Ag₅AuCa₃Mg₃ (Cm, #8) was studied in DFT (r2SCAN), where its electronic DOS in a window of about ±0.4 eV centered on the Fermi energy equals 0.445 states/eV per atom, its highest phonon frequency at q = 0 for the cell used in the calculation equals 251.8 1/cm and its alloy formation enthalpy from the R3̄m parent compounds CaMgAu₂ and CaMgAg₂ equals -5.748 meV/atom.

C₃Ge₄Sn₅ (Cm, #8) was studied in hybrid DFT (HSE06) (remark: doubtful), where its electronic DOS in a window of about ±0.4 eV centered on the Fermi energy equals 0.227 states/eV per atom.

AuAgIn4 (P4/mmm) was studied in r²SCAN+SOC, where its electronic DOS in a window of about ±0.4 eV centered on the Fermi energy equals 0.319 states/eV per atom.

CoPtCu10 (C2/m) (at 6 GPa) was studied in DFT (r2SCAN), where its electronic DOS in a window of about ±0.4 eV centered on the Fermi energy equals 0.335 states/eV per atom, its spin polarisation near the Fermi level equals -13.65 % and its maximum spin magnetic moment on a single atom equals 1.873 μB.